With HISS, we obtain for Re_Mn in Cs₂LiMnO₄ (Cmc2₁) (1/4 substitution) a computed widest gap in the density of states around EF of 2.788 eV, a computed E_gap (HOMO-LUMO) of 2.788 eV, a total magnetization of the cell of 6 μB and a highest spin magnetic moment among all atomic sites of 1.698 μB.
With optPBE-vdW, we obtain for As_S (site 3 of 4) in NbS₂ (niobium disulfide) (P6̄m2) (1/24 substitution) a substitutional energy of 2.1 eV.
Calculations on V_Si[0] in Ta₂RuSi₂ (C2/m) (30-atom cell, chemical potentials of the pure elements) with WC (remark: doubtful: it includes the strain energy of another functional's geometry) yield a formation enthalpy of 3.5 eV.
With HSE, we obtain for Te_P (site 2 of 4) in InAl₇P₄As₄ (Pm) (1/16 substitution) (remark: doubtful: it includes the strain energy of another functional's geometry) a substitutional energy of 1.8 eV.
Calculations on Hf₂Zr₂S₇Se (Cm) with PET-OMAD-S+D3(BJ) (machine-learned potential) yield a volume per atom of 21 Å³ per atom.
Calculations on CePt₂ (Fd3̄m) with MVS yield a DOS within ~0.4 eV of EF of 0.940 states/eV per atom, a spin polarization near EF of 46.04 % and a highest spin magnetic moment among all atomic sites of 1.073 μB.
With r²SCAN+D3(BJ)-ATM, we obtain for Hf₂N₂Se (P6₃/mmc) a volume per atom of 15 Å³ per atom.
Calculations on V_Zn[0] (site 2 of 3) in Pt₂Cu₃Zn₃ (Pmmm) (32-atom cell, chemical potentials of the pure elements) with GGA-PBEsol yield a formation enthalpy of 1.2 eV.
Calculations on K_Ba in BaLaTi₂O₅ (P4/mmm) (1/4 substitution) with HSE yield a substitutional energy of 0.8 eV.
Calculations on a sheet of Hf2Zr2VSe10 (C2/m) (1 layer) with rVV10 yield a DOS within ~0.2 eV of EF of 0.353 states/eV per atom, a spin polarization near EF of 80.79 % and a highest spin magnetic moment among all atomic sites of 1.252 μB.
Calculations on Ta4Ru2NiPdSn4 (I-4) with MACE-MPA-0 (machine-learned potential) yield a volume per atom of 19 Å³ per atom.
Calculations on the (110) surface plane of TiTa₂ (I4/mmm) (film thickness 11.6 Å) with PBEsol+SOC yield a computed band gap of 0.0 eV.